Simulation summary

Formula & Space group & Method & Result \\
\hline
Rh2Pt8Sn & C2/m & r2SCAN & Rh 4d projected DOS at the Fermi level (states/eV per Rh atom) 1.68; Pt 5d projected DOS at the Fermi level (states/eV per Pt atom) 0.93; Sn 5s projected DOS at the Fermi level (states/eV per Sn atom) 0.071; Sn 5p projected DOS at the Fermi level (states/eV per Sn atom) 0.13 \\
La4YGa5 & P4/mmm & r2SCAN & La 5d projected DOS at the Fermi level (states/eV per La atom) 0.54; La 4f projected DOS at the Fermi level (states/eV per La atom) 0.074; Y 4d projected DOS at the Fermi level (states/eV per Y atom) 0.40; Ga 4s projected DOS at the Fermi level (states/eV per Ga atom) 0.039; Ga 4p projected DOS at the Fermi level (states/eV per Ga atom) 0.26 \\
BaCaAu₂ & #38 & r2SCAN & Ba 5d projected DOS at the Fermi level (states/eV per Ba atom) 0.93; Ca 3d projected DOS at the Fermi level (states/eV per Ca atom) 0.52; Au 5d projected DOS at the Fermi level (states/eV per Au atom) 0.039 \\
YIr6Ge3Si & P-6m2 & r2SCAN & Y 4d projected DOS at the Fermi level (states/eV per Y atom) 0.22; Ir 5d projected DOS at the Fermi level (states/eV per Ir atom) 0.44; Ge 4s projected DOS at the Fermi level (states/eV per Ge atom) 0.021; Ge 4p projected DOS at the Fermi level (states/eV per Ge atom) 0.11; Si 3p projected DOS at the Fermi level (states/eV per Si atom) 0.11 \\
MnPd₁₂Cu₆ & #148 & r2SCAN & Mn 3d projected DOS at the Fermi level (states/eV per Mn atom) 0.16; Pd 4d projected DOS at the Fermi level (states/eV per Pd atom) 1.05; Cu 3d projected DOS at the Fermi level (states/eV per Cu atom) 0.24 \\
RhIr₂Zn₅ & #139 & r2SCAN & Rh 4d projected DOS at the Fermi level (states/eV per Rh atom) 0.37; Ir 5d projected DOS at the Fermi level (states/eV per Ir atom) 0.38; Zn 3d projected DOS at the Fermi level (states/eV per Zn atom) 0.016 \\
TiPd₁₂In₃ & #123 & r2SCAN & Ti 3d projected DOS at the Fermi level (states/eV per Ti atom) 0.65; Pd 4d projected DOS at the Fermi level (states/eV per Pd atom) 0.57; In 5s projected DOS at the Fermi level (states/eV per In atom) 0.16; In 5p projected DOS at the Fermi level (states/eV per In atom) 0.14 \\
CaScAuZn & P4mm & r2SCAN & Ca 3d projected DOS at the Fermi level (states/eV per Ca atom) 0.49; Sc 3d projected DOS at the Fermi level (states/eV per Sc atom) 0.84; Au 5d projected DOS at the Fermi level (states/eV per Au atom) 0.060; Zn 3d projected DOS at the Fermi level (states/eV per Zn atom) 0.010 \\
BaAgZnBi2 & I-4m2 & r2SCAN+rVV10 & Ba 5d projected DOS at the Fermi level (states/eV per Ba atom) 0.25; Ag 4d projected DOS at the Fermi level (states/eV per Ag atom) 0.089; Zn 3d projected DOS at the Fermi level (states/eV per Zn atom) 0.010; Bi 6s projected DOS at the Fermi level (states/eV per Bi atom) 0.014; Bi 6p projected DOS at the Fermi level (states/eV per Bi atom) 0.60 \\
Ir2MnAl & P4/mmm & r2SCAN & Ir 5d projected DOS at the Fermi level (states/eV per Ir atom) 0.40; Mn 3d projected DOS at the Fermi level (states/eV per Mn atom) 0.37; Al 3p projected DOS at the Fermi level (states/eV per Al atom) 0.049 \\
MoCr₂Rh₅ & #139 & r2SCAN & Mo 4d projected DOS at the Fermi level (states/eV per Mo atom) 1.23; Cr 3d projected DOS at the Fermi level (states/eV per Cr atom) 0.85; Rh 4d projected DOS at the Fermi level (states/eV per Rh atom) 0.71 \\
Zr₄IrCu & #123 & r2SCAN & Zr 4d projected DOS at the Fermi level (states/eV per Zr atom) 0.53; Ir 5d projected DOS at the Fermi level (states/eV per Ir atom) 0.71; Cu 3d projected DOS at the Fermi level (states/eV per Cu atom) 0.11 \\
Sc5Zr5Ga6 & Amm2 & r2SCAN & Sc 3d projected DOS at the Fermi level (states/eV per Sc atom) 0.85; Zr 4d projected DOS at the Fermi level (states/eV per Zr atom) 1.05; Ga 4s projected DOS at the Fermi level (states/eV per Ga atom) 0.008; Ga 4p projected DOS at the Fermi level (states/eV per Ga atom) 0.26 \\
ZrCu₂P₂ & #63 & r2SCAN & Zr 4d projected DOS at the Fermi level (states/eV per Zr atom) 0.42; Cu 3d projected DOS at the Fermi level (states/eV per Cu atom) 0.084; P 3p projected DOS at the Fermi level (states/eV per P atom) 0.17 \\
Zr₂RhGa₃ & #8 & r2SCAN & Zr 4d projected DOS at the Fermi level (states/eV per Zr atom) 1.01; Rh 4d projected DOS at the Fermi level (states/eV per Rh atom) 0.63; Ga 4s projected DOS at the Fermi level (states/eV per Ga atom) 0.021; Ga 4p projected DOS at the Fermi level (states/eV per Ga atom) 0.21 \\
Ti₃TaZn & #12 & r2SCAN & Ti 3d projected DOS at the Fermi level (states/eV per Ti atom) 0.91; Ta 5d projected DOS at the Fermi level (states/eV per Ta atom) 0.78; Zn 3d projected DOS at the Fermi level (states/eV per Zn atom) 0.015 \\